{"formula": "ordered Sn₀.₂₅Ge₀.₇₅S₀.₅Se₀.₅", "sg": "R3m, no. 160", "case": "at 6 GPa", "xc": "HSE", "average volume per atom [Å³ per atom]": 20.5}